Computed values

Task: estimate the r2SCAN on HSE06 geometries result for F on N's site next to P on N's site in wurtzite GaN (space group P63mc) (charge +1, spin 1/2, about C1 symmetry, nucleus: Ga with 4 N at 1.93 to 1.95 Å, 5.17 Å from the atom with the most spin) (remark: this charge is never the stable one; the isotropic part lacks core polarization; in a test radical the isotropic part was over 25% off the all-electron value).
Answer: A_iso(⁶⁹Ga) 50.9 MHz and ⁶⁹Ga anisotropic hyperfine parameter b (A∥ = a + 2b) 3.15 MHz